DFT results

Within r²SCAN+rVV10, BiLaSb (No. 64) is found to have a bare conduction-electron plasma energy Ep of 3.85 eV, a minimum principal-axis bare plasma energy ħω_p,min of 0.98 eV, a lowest plasmon energy ħω_pl of 13.93 eV, a solar absorptivity of the opaque material of 45 %, a visible transmittance T_vis at a film thickness of 10 nm of 35 % and a width of the energy range where the principal components of Re ε differ in sign of 1.09 eV. Within r2SCAN, PdYAs2 (No. 139) is found to have a bare conduction-electron plasma energy Ep of 4.04 eV, a minimum principal-axis bare plasma energy ħω_p,min of 2.63 eV, a lowest plasmon energy ħω_pl of 16.29 eV, a −Re(ε)/Im(ε) at a wavelength of 633 nm of 0.30, a solar absorptivity of the opaque material of 38 % and a visible transmittance T_vis at a film thickness of 10 nm of 35 %. Within r2SCAN, PdRhSb (No. 129) is found to have a bare conduction-electron plasma energy Ep of 3.31 eV, a minimum principal-axis bare plasma energy ħω_p,min of 2.71 eV, a lowest plasmon energy ħω_pl of 14.71 eV, a −Re(ε)/Im(ε) at a wavelength of 633 nm of 0.14, a solar absorptivity of the opaque material of 42 % and a visible transmittance T_vis at a film thickness of 10 nm of 21 %. Within r²SCAN+rVV10, AgPdBaSb2 (No. 119) is found to have a bare conduction-electron plasma energy Ep of 4.03 eV, a lowest plasmon energy ħω_pl of 11.95 eV, a solar absorptivity of the opaque material of 52 %, a visible transmittance T_vis at a film thickness of 10 nm of 37 %, a width of the energy range where the principal components of Re ε differ in sign of 0.00 eV and a mean interband ε″ (800–2500 nm) of 16. Within r2SCAN, Ga2AgMg (No. 139) is found to have a bare conduction-electron plasma energy Ep of 7.64 eV, a minimum principal-axis bare plasma energy ħω_p,min of 6.59 eV, a lowest plasmon energy ħω_pl of 12.39 eV, a −Re(ε)/Im(ε) at a wavelength of 633 nm of 1.4, a solar absorptivity of the opaque material of 15 % and a visible transmittance T_vis at a film thickness of 10 nm of 14 %. Within r²SCAN+rVV10, Ag5NaCl8 (No. 82) is found to have a bare conduction-electron plasma energy Ep of 1.47 eV, a minimum principal-axis bare plasma energy ħω_p,min of 1.10 eV, a lowest plasmon energy ħω_pl of 16.85 eV, a solar absorptivity of the opaque material of 79 %, a visible transmittance T_vis at a film thickness of 10 nm of 89 % and a width of the energy range where the principal components of Re ε differ in sign of 0.00 eV. PdNiAs4 (No. 14) was studied in r2SCAN, where its bare conduction-electron plasma energy Ep equals 2.29 eV, its minimum principal-axis bare plasma energy ħω_p,min equals 2.17 eV, its lowest plasmon energy ħω_pl equals 20.09 eV, its solar absorptivity of the opaque material equals 42 %, its visible transmittance T_vis at a film thickness of 10 nm equals 12 % and its width of the energy range where the principal components of Re ε differ in sign equals 0.00 eV. Within r2SCAN, CuPtTa2 (No. 25) is found to have a bare conduction-electron plasma energy Ep of 3.38 eV, a minimum principal-axis bare plasma energy ħω_p,min of 2.51 eV, a lowest plasmon energy ħω_pl of 16.86 eV, a solar absorptivity of the opaque material of 45 %, a visible transmittance T_vis at a film thickness of 10 nm of 22 % and a width of the energy range where the principal components of Re ε differ in sign of 0.00 eV. AgBaGe2 (No. 63) was studied in r2SCAN, where its bare conduction-electron plasma energy Ep equals 4.18 eV, its minimum principal-axis bare plasma energy ħω_p,min equals 2.44 eV, its lowest plasmon energy ħω_pl equals 11.51 eV, its solar absorptivity of the opaque material equals 46 %, its visible transmittance T_vis at a film thickness of 10 nm equals 40 % and its width of the energy range where the principal components of Re ε differ in sign equals 0.00 eV. Hf3TiAs4 (P3m1) was studied in r2SCAN, where its bare conduction-electron plasma energy Ep equals 2.77 eV, its minimum principal-axis bare plasma energy ħω_p,min equals 2.01 eV, its lowest plasmon energy ħω_pl equals 19.24 eV, its −Re(ε)/Im(ε) at a wavelength of 633 nm equals 0.12, its solar absorptivity of the opaque material equals 46 % and its visible transmittance T_vis at a film thickness of 10 nm equals 33 %. Within r2SCAN, Mo6W3NbTa2 (No. 71) is found to have a bare conduction-electron plasma energy Ep of 7.19 eV, a minimum principal-axis bare plasma energy ħω_p,min of 7.11 eV, a lowest plasmon energy ħω_pl of 15.14 eV, a −Re(ε)/Im(ε) at a wavelength of 633 nm of 0.13, a solar absorptivity of the opaque material of 35 % and a visible transmittance T_vis at a film thickness of 10 nm of 20 %. Within r2SCAN, Sn12Au4La (No. 204) is found to have a bare conduction-electron plasma energy Ep of 2.77 eV, a lowest plasmon energy ħω_pl of 12.65 eV, a −Re(ε)/Im(ε) at a wavelength of 633 nm of 0.28, a solar absorptivity of the opaque material of 33 %, a visible transmittance T_vis at a film thickness of 10 nm of 12 % and a mean interband ε″ (800–2500 nm) of 53. Within r2SCAN, InHf3 (No. 221) is found to have a bare conduction-electron plasma energy Ep of 3.60 eV, a lowest plasmon energy ħω_pl of 14.52 eV, a −Re(ε)/Im(ε) at a wavelength of 633 nm of 0.46, a solar absorptivity of the opaque material of 38 %, a visible transmittance T_vis at a film thickness of 10 nm of 24 % and a mean interband ε″ (800–2500 nm) of 48. In5Ag6Ca3 (No. 71) was studied in r2SCAN, where its bare conduction-electron plasma energy Ep equals 4.38 eV, its minimum principal-axis bare plasma energy ħω_p,min equals 4.01 eV, its lowest plasmon energy ħω_pl equals 9.79 eV, its −Re(ε)/Im(ε) at a wavelength of 633 nm equals 0.62, its solar absorptivity of the opaque material equals 30 % and its visible transmittance T_vis at a film thickness of 10 nm equals 30 %. Tl2CsTeSe (No. 11) was studied in r²SCAN+rVV10, where its bare conduction-electron plasma energy Ep equals 2.30 eV, its minimum principal-axis bare plasma energy ħω_p,min equals 0.34 eV, its lowest plasmon energy ħω_pl equals 8.18 eV, its threshold photon energy ħω_ib for interband absorption equals 0.99 eV, its solar absorptivity of the opaque material equals 70 % and its visible transmittance T_vis at a film thickness of 10 nm equals 58 %. Ru3Tc (No. 194) was studied in r2SCAN, where its bare conduction-electron plasma energy Ep equals 6.48 eV, its minimum principal-axis bare plasma energy ħω_p,min equals 6.12 eV, its lowest plasmon energy ħω_pl equals 10.79 eV, its solar absorptivity of the opaque material equals 30 %, its visible transmittance T_vis at a film thickness of 10 nm equals 5 % and its width of the energy range where the principal components of Re ε differ in sign equals 0.00 eV. GaIrMg4 (No. 140) was studied in r2SCAN, where its bare conduction-electron plasma energy Ep equals 5.11 eV, its minimum principal-axis bare plasma energy ħω_p,min equals 5.00 eV, its lowest plasmon energy ħω_pl equals 12.87 eV, its −Re(ε)/Im(ε) at a wavelength of 633 nm equals 0.44, its solar absorptivity of the opaque material equals 32 % and its visible transmittance T_vis at a film thickness of 10 nm equals 29 %. Within r2SCAN, Ag2ScY (No. 123) is found to have a bare conduction-electron plasma energy Ep of 4.90 eV, a minimum principal-axis bare plasma energy ħω_p,min of 4.78 eV, a lowest plasmon energy ħω_pl of 11.27 eV, a −Re(ε)/Im(ε) at a wavelength of 633 nm of 0.42, a solar absorptivity of the opaque material of 40 % and a visible transmittance T_vis at a film thickness of 10 nm of 50 %. cubic Laves phase Co2Y (No. 227) was studied in r2SCAN, where its bare conduction-electron plasma energy Ep equals 3.12 eV, its lowest plasmon energy ħω_pl equals 14.07 eV, its −Re(ε)/Im(ε) at a wavelength of 633 nm equals 0.00, its solar absorptivity of the opaque material equals 40 %, its visible transmittance T_vis at a film thickness of 10 nm equals 17 % and its mean interband ε″ (800–2500 nm) equals 40. Zn3Ca2Si (No. 69) was studied in r2SCAN, where its bare conduction-electron plasma energy Ep equals 3.45 eV, its minimum principal-axis bare plasma energy ħω_p,min equals 3.36 eV, its lowest plasmon energy ħω_pl equals 12.74 eV, its −Re(ε)/Im(ε) at a wavelength of 633 nm equals 0.33, its solar absorptivity of the opaque material equals 40 % and its visible transmittance T_vis at a film thickness of 10 nm equals 30 %. Within r2SCAN, CuCaSi (No. 194) is found to have a bare conduction-electron plasma energy Ep of 5.17 eV, a minimum principal-axis bare plasma energy ħω_p,min of 2.12 eV, a lowest plasmon energy ħω_pl of 3.38 eV, a width of the transparency window above the plasmon of 0.00 eV, a −Re(ε)/Im(ε) at a wavelength of 633 nm of 0.74 and a solar absorptivity of the opaque material of 39 %. Pd5Te6 (No. 12) was studied in r2SCAN, where its bare conduction-electron plasma energy Ep equals 4.31 eV, its minimum principal-axis bare plasma energy ħω_p,min equals 4.12 eV, its −Re(ε)/Im(ε) at a wavelength of 633 nm equals 1.7, its solar absorptivity of the opaque material equals 24 %, its visible transmittance T_vis at a film thickness of 10 nm equals 40 % and its mean interband ε″ (800–2500 nm) equals 56. Within r2SCAN, ZnAu6Ge2 (No. 12) is found to have a bare conduction-electron plasma energy Ep of 6.12 eV, a minimum principal-axis bare plasma energy ħω_p,min of 5.80 eV, a −Re(ε)/Im(ε) at a wavelength of 633 nm of 0.71, a solar absorptivity of the opaque material of 28 %, a visible transmittance T_vis at a film thickness of 10 nm of 21 % and a width of the energy range where the principal components of Re ε differ in sign of 0.00 eV. Ba2PdZn6Al (R-3m) was studied in r2SCAN, where its bare conduction-electron plasma energy Ep equals 2.91 eV, its lowest plasmon energy ħω_pl equals 10.45 eV, its −Re(ε)/Im(ε) at a wavelength of 633 nm equals 0.41, its solar absorptivity of the opaque material equals 37 %, its visible transmittance T_vis at a film thickness of 10 nm equals 25 % and its width of the energy range where the principal components of Re ε differ in sign equals 0.00 eV. Ga2Cu5Ni (No. 55) was studied in r2SCAN, where its bare conduction-electron plasma energy Ep equals 6.51 eV, its minimum principal-axis bare plasma energy ħω_p,min equals 6.28 eV, its lowest plasmon energy ħω_pl equals 16.27 eV, its −Re(ε)/Im(ε) at a wavelength of 633 nm equals 0.51, its solar absorptivity of the opaque material equals 27 % and its visible transmittance T_vis at a film thickness of 10 nm equals 27 %. LaYAgIn (F-43m) was studied in r2SCAN, where its bare conduction-electron plasma energy Ep equals 2.22 eV, its lowest plasmon energy ħω_pl equals 11.41 eV, its solar absorptivity of the opaque material equals 45 %, its visible transmittance T_vis at a film thickness of 10 nm equals 28 % and its mean interband ε″ (800–2500 nm) equals 35. Within r2SCAN, SrCu4Al8 (I4/mmm) is found to have a bare conduction-electron plasma energy Ep of 4.66 eV, a minimum principal-axis bare plasma energy ħω_p,min of 4.60 eV, a lowest plasmon energy ħω_pl of 15.33 eV, a −Re(ε)/Im(ε) at a wavelength of 633 nm of 0.15, a solar absorptivity of the opaque material of 32 % and a visible transmittance T_vis at a film thickness of 10 nm of 11 %. SnZn5Ti2 (No. 55) was studied in r2SCAN, where its bare conduction-electron plasma energy Ep equals 4.08 eV, its minimum principal-axis bare plasma energy ħω_p,min equals 3.82 eV, its lowest plasmon energy ħω_pl equals 14.10 eV, its solar absorptivity of the opaque material equals 49 %, its visible transmittance T_vis at a film thickness of 10 nm equals 26 % and its width of the energy range where the principal components of Re ε differ in sign equals 0.00 eV. Within r²SCAN+rVV10, Y5Sb4S (I4/m) is found to have a bare conduction-electron plasma energy Ep of 3.21 eV, a lowest plasmon energy ħω_pl of 0.89 eV, a width of the transparency window above the plasmon of 0.00 eV, a solar absorptivity of the opaque material of 62 %, a visible transmittance T_vis at a film thickness of 10 nm of 38 % and a width of the energy range where the principal components of Re ε differ in sign of 0.00 eV. Within r2SCAN, SnGaCoLa2 (No. 123) is found to have a bare conduction-electron plasma energy Ep of 3.13 eV, a minimum principal-axis bare plasma energy ħω_p,min of 2.80 eV, a lowest plasmon energy ħω_pl of 12.76 eV, a solar absorptivity of the opaque material of 43 %, a visible transmittance T_vis at a film thickness of 10 nm of 26 % and a width of the energy range where the principal components of Re ε differ in sign of 0.00 eV. Within r2SCAN, Ta2W (Cmcm) is found to have a bare conduction-electron plasma energy Ep of 6.69 eV, a minimum principal-axis bare plasma energy ħω_p,min of 5.81 eV, a lowest plasmon energy ħω_pl of 23.45 eV, a −Re(ε)/Im(ε) at a wavelength of 633 nm of 0.05, a solar absorptivity of the opaque material of 36 % and a visible transmittance T_vis at a film thickness of 10 nm of 25 %. Within r2SCAN, La4Mg (R-3m) is found to have a bare conduction-electron plasma energy Ep of 3.18 eV, a minimum principal-axis bare plasma energy ħω_p,min of 3.12 eV, a lowest plasmon energy ħω_pl of 10.02 eV, a −Re(ε)/Im(ε) at a wavelength of 633 nm of 0.74, a solar absorptivity of the opaque material of 30 % and a visible transmittance T_vis at a film thickness of 10 nm of 21 %.